## Ca2BiAs (space group P4/mmm)
r²SCAN+rVV10 results
theoretical band gap: 0.00 eV

## triclinic LiMo3O4(PO4)3 (space group P-1)
DFT-HSE06 results
theoretical band gap: 2.07 eV

## triclinic Rb2LiPS4 (space group P-1)
DFT-HSE06 results
theoretical band gap: 4.07 eV

## triclinic C9H9N3O6RbS2V (space group P-1)
DFT-HSE06 results
theoretical band gap: 2.71 eV

## SrNiZn11 (space group C2/m)
DFT-r2SCAN results
theoretical band gap: 0.00 eV

## triclinic Ba2CoF6 (space group P-1)
DFT-HSE06 results
theoretical band gap: 5.06 eV

## hexagonal Sc7As3 (space group P63mc)
DFT-r2SCAN results
theoretical band gap: 0.00 eV

## NaCoMnSe3 (space group P21/m)
DFT-HSE06 results
theoretical band gap: 0.55 eV